Calculated properties

When Si(OEt)4 adsorbed on bare α-quartz SiO2(0001), closed by siloxane bridges (0.70 intact molecules per nm²) is calculated with ωB97M-V//r²SCAN+rVV10 (remark: not checked against measurements), the adsorption energy (negative if bound) is -0.85 eV.